- amorphous InGaZnO4, O atom (bonded to 1 In, 1 Ga and 1 Zn; 3.73 Å from the defect) at interstitial H (charge +1; as a hydroxyl; nearest metals Ga at 2.4 Å, Zn at 2.4 Å, Zn at 2.5 Å, Zn at 2.8 Å and Ga at 2.9 Å): r2SCAN meta-GGA (remark: such values missed their lab check; a learned potential made the glass) quadrupole coupling C_Q of ¹⁷O -3.00 MHz, field-gradient asymmetry η 0.71